Calculated properties

VFePdPt in I-4m2 by r2SCAN => resistivity × MFP, worst axis 16.0 ×10⁻¹⁶ Ω m², spin polarisation of the current 31 %